First-principles data

With r2SCAN+rVV10, we obtain for a C atom (in C6H18N3Si; bonded to 3 H and N; one of 6 alike) of reacted SiH(NMe2)3 (split into C6H18N3Si (on O) and H (on Ru)) on Ru(0001) with a quarter monolayer of atomic oxygen adsorbed at hcp hollows in a (2×2) arrangement (surface coverage 0.99 nm⁻²) (remark: other products may be lower) a shortest C–H bond of 1.09 angstrom, a maximum C–H bond length of 1.10 angstrom, a d(C–N) of 1.45 angstrom and a z coordinate relative to the highest non-hydrogen atom of the slab without adsorbate of 3.1 angstrom.